DFT results

Within r2SCAN, ordered GaSb<sub>0.75</sub>P<sub>0.25</sub> in P-43m is found to have a K<sub>0</sub> of 60 GPa.
Within Stillinger-Weber (force field), Cd<sub>3</sub>SSe<sub>2</sub> in I-4m2 is found to have a K<sub>0</sub> of 56 GPa.
Within PBE, ordered Sn<sub>0.375</sub>Si<sub>0.125</sub>Ge<sub>0.5</sub> in P-43m is found to have a K<sub>0</sub> of 51 GPa.
Within PW91, MgGeN2 in P3m1 is found to have a K<sub>0</sub> of 121 GPa.
InAs in Pa-3 was studied in PBE, where its K<sub>0</sub> equals 48 GPa. Measurements on InAs (F-43m) find a bulk modulus of 58 GPa (300 K).
Within MACE-MPA-0 (machine-learned potential), Ti<sub>2</sub>CSi in Pmm2 is found to have a K<sub>0</sub> of 124 GPa.
Within PET-OMat-S (machine-learned potential), AgNiAsBr in R3m is found to have a K<sub>0</sub> of 55 GPa.
Within MACE-MPA-0 (machine-learned potential), SnGe<sub>2</sub>SeTe<sub>2</sub> in P3m1 is found to have a K<sub>0</sub> of 30 GPa.
ordered Hf<sub>0.5</sub>Zr<sub>0.5</sub>B in P4/mmm was studied in PBE, where its K<sub>0</sub> equals 167 GPa.
Within PBEsol, ScPtSb in F-43m (using the ScNiSb cell parameters) is found to have a K<sub>0</sub> of 226 GPa.
Within PBEsol, Pd is found to have a K<sub>0</sub> of 205 GPa. Measurements on it find a bulk modulus of 180.8 GPa (298 K, isothermal).
ordered Cd<sub>0.2</sub>Zn<sub>0.8</sub>O in R3m was studied in SevenNet-0 (machine-learned potential), where its K<sub>0</sub> equals 120 GPa.
Within PBEsol, Ga<sub>3</sub>YN<sub>4</sub> in P-43m (using the Ga<sub>3</sub>InN<sub>4</sub> cell parameters) is found to have a K<sub>0</sub> of 189 GPa.
AgCuAl2 in P2/m was studied in EAM (force field) (remark: doubtful: it relaxed to a cell whose proportions differ from the given one's by over 8%), where its K<sub>0</sub> equals 121 GPa.
Within PBE, HgSiNSb in P3m1 is found to have a K<sub>0</sub> of 60 GPa.
Zr<sub>3</sub>Al in Pm-3m was studied in EAM (force field), where its K<sub>0</sub> equals 85 GPa.